Crystal, System, Method, Remark, "Zn 2p chemical shift due to initial-state effects, relative to the same atom in the defect-free system [eV]", Final-state relaxation contribution to the Zn 2p BE shift vs. the same atom with no defect [eV]
all-amorphous Al₂O₃-on-InGaZn₄O₇ stack, Zn atom (bonded to 3 O at 1.95 to 2.15 Å and 1 C at 2.13 Å; bonded to the added C; 2.0 Å into the amorphous InGaZn4O7 from the interface) at C on O's site with added H (charge 0; spin moment 1 μB; 1.4 Å into the amorphous InGaZn4O7 from the interface) in a stack, PBEsol ΔSCF on HSE06 geometries, atoms' shifts narrowly missed their lab check; one small model of the interface; includes a wider rearrangement of the stack; atoms move off their sites, 0.73, -0.63